First-principles data

compound & space group & system & theory & remark & result \\
\hline
MgO (magnesia) & Fm-3m & copper dopant on a magnesium site, charge 0, spin 1/2, about D4h symmetry, nucleus: Cu with 6 O at 2.03 to 2.16 Å, part of the defect and with the most spin & DD-PBE0 on HSE06 geometries & not checked against measurements & e²Qq/h for ⁶³Cu -154 MHz \\
rock-salt lead(II) selenide & Fm-3m & barium dopant on a lead site & r²SCAN+rVV10 & - & net atomic charge of Ba from Bader analysis, defect charge state 0 1.40 e \\
amorphous In-Ga oxide (In:Ga = 3:1) & - & O atom (bonded to 2 In and 1 Ga; 3.58 Å from the defect) at an O vacancy holding one H (charge +1; as H on metal; the missing O was bonded to 4 In; nearest metals In at 1.9 Å, In at 2.3 Å, In at 2.6 Å, In at 2.8 Å and In at 3.3 Å) & r2SCAN & such values missed their lab check; a learned potential made the glass & ¹⁷O quadrupole coupling constant (C_Q) 5.54 MHz; quadrupolar asymmetry parameter η_Q 0.18 \\
a single Mo adatom on Cu(111) with Mo in a quarter of its top layer & - & - & transition-state theory on PBEsol & not checked against measurements; functionals disagree on its spin; the added element's arrangement is assumed; the prefactor is assumed, and may be tenfold off & k_ex per path, adatom ↔ surface atom (T = 25 °C) 1.7 s⁻¹; k_ex per path, adatom ↔ surface atom (T = 100 °C) 530 s⁻¹; k_ex per path, adatom ↔ surface atom (T = 250 °C) 380000 s⁻¹; k_ex per path, adatom ↔ surface atom (T = 400 °C) 1.5e+07 s⁻¹ \\
O-vacancy defect with SH added, near the a-SiO2/a-InGaZnO4 heterointerface & - & at a depth of 1.3 Å in amorphous InGaZnO4 from interface 1 & r2SCAN & one site in one model; the passivant doesn't stay bonded at the defect; this method missed its lab check & O–H bond length in charge state +5 1.008 Å; harmonic O–H stretching wavenumber in charge state +5 2874 cm⁻¹; anharmonic O-H stretch wavenumber, charge state +5 2384 cm⁻¹; harmonic O-D stretching-mode wavenumber in the +5 charge state 2093 cm⁻¹; anharmonic O-D stretching frequency, charge state +5 1844 cm⁻¹ \\
wurtzite GaN co-doped with Mg (8.33% of cation sites) and Zr (8.33% of cation sites) & - & (0001)-oriented film at 0% epitaxial strain, biaxial, one Ga40Mg4Zr4N48 special quasirandom structure, uniform switching through the hexagonal layered (h-BN-type) phase & r2SCAN & the same calculation in r2SCAN+rVV10 missed its lab check; real films switch at far lower fields & intrinsic coercive field from max. dE/dP along the path, forward switching 35.0 MV/cm; backward intrinsic coercive field (maximum-slope estimate from the switching path) 34.6 MV/cm \\
Ge(100)-(2×1) with mixed OH/H termination (one OH and one H on every dimer, all OH on a common side of the row) in which 0.8 OH/nm² have been swapped for Cl & - & reaction OH(surface) + 1/2 Cl2(g) → Cl(surface) + 1/2 O2(g) + 1/2 H2(g), periodic surface cell, 1.28 nm² in area & rev-vdW-DF2//r²SCAN+rVV10 & r2SCAN+rVV10 missed its lab check on metals & cumulative average reaction energy up to this coverage, starting from zero 0.94 eV \\
OsSi (osmium monosilicide) & Pm-3m & freestanding 0.62 nm (110) film, 3-layer slab at 300 K, current in the [1-10] direction & r2SCAN & not checked against measurements & ballistic conductance divided by width (G_b/W) 6.31 G₀/nm; ballistic Landauer conductance per cross-sectional area G/A 0.784 ×10¹⁵ S/m²; Sharvin conductance per unit area relative to the bulk value 1.72; σ/σ_bulk (same constant τ) 1.12 \\